Computed values

* Ru2Pd4NiPtGe4 [No. 121]: r2SCAN+rVV10 (remark: doubtful: the cell and its end members may not have kept one structure) enthalpy of mixing ΔH_mix from the P-4m2 end members RuPd2NiGe2 and RuPd2PtGe2 9.248 meV per atom